* MgBeZn2Te4 (#156), (11-20) surface plane, thickness t = 8.5 Å: r²SCAN surface energy per unit area 0.25 J m⁻²